gaseous Sr(allyl)2, name: bis(allyl)strontium; ωB97X-D3(BJ); energy of zero-point vibrations: 3.705 eV
gaseous Nb(NtBu)F⁺, doublet, cation of: (tert-butylimido)fluoroniobium; ωB97X-D3(BJ); energy of zero-point vibrations: 3.522 eV
gaseous Ge(NMe2)2⁺, doublet, cation of: bis(dimethylamido)germanium; ωB97X-D3(BJ); energy of zero-point vibrations: 4.459 eV
gaseous ZnEt2(py)⁺, doublet, cation of: diethyl(pyridine)zinc; ωB97X-D3(BJ); energy of zero-point vibrations: 5.987 eV
gaseous AsBr2⁻, singlet, anion of: arsenic dibromide; ωB97X-D3(BJ) (remark: a ground state's spin is unsure); energy of zero-point vibrations: 0.038 eV
gaseous FeCl2(CO)⁺, sextet, cation of: carbonyldichloroiron; ωB97X-D3(BJ); energy of zero-point vibrations: 0.270 eV; lowest harmonic vibrational wavenumber: 38 cm⁻¹; highest harmonic vibrational frequency: 2372 cm⁻¹
gaseous As(tBu)⁺, doublet, rearranged, cation of: (tert-butyl)arsenic; ωB97X-D3(BJ); energy of zero-point vibrations: 3.266 eV
gaseous V(NEtMe)4⁻, triplet, anion of: tetrakis(ethylmethylamido)vanadium; ωB97X-D3(BJ); energy of zero-point vibrations: 11.923 eV
gaseous PtF⁻, singlet, anion of: platinum monofluoride; ωB97X-D3(BJ); energy of zero-point vibrations: 0.033 eV; vibrational frequency (harmonic): 538 cm⁻¹
gaseous TaCl3(NMe2), name: trichloro(dimethylamido)tantalum; ωB97X-D3(BJ); energy of zero-point vibrations: 2.341 eV
gaseous SiF2Br2, name: dibromodifluorosilane; ωB97X-D3(BJ); energy of zero-point vibrations: 0.244 eV; lowest harmonic vibrational wavenumber: 116 cm⁻¹; highest harmonic vibrational frequency: 984 cm⁻¹
gaseous Mo(C6H6)(CO)⁻, doublet, anion of: (benzene)(carbonyl)molybdenum; ωB97X-D3(BJ); energy of zero-point vibrations: 2.923 eV
gaseous InMeF2⁺, doublet, cation of: difluoro(methyl)indium; ωB97X-D3(BJ); energy of zero-point vibrations: 1.015 eV; lowest harmonic vibrational wavenumber: 80 cm⁻¹; highest harmonic vibrational frequency: 3246 cm⁻¹
gaseous BMe2(SMe), name: (methanethiolato)dimethylborane; ωB97X-D3(BJ); energy of zero-point vibrations: 3.199 eV
gaseous NiCl2(PH3)⁻, doublet, anion of: dichloro(phosphine)nickel; ωB97X-D3(BJ); energy of zero-point vibrations: 0.781 eV; lowest harmonic vibrational wavenumber: 33 cm⁻¹; highest harmonic vibrational frequency: 2448 cm⁻¹
gaseous Ge(O)H2⁺, doublet, cation of: dihydridooxogermanium; ωB97X-D3(BJ) (remark: the ion is at best metastable); energy of zero-point vibrations: 0.452 eV